{"formula": "(001)-oriented BaO4Sm2 surface", "sg": "Pnma", "xc": "DFT (r2SCAN)", "remark": "4f levels left out", "ionization energy [eV]": 4.84}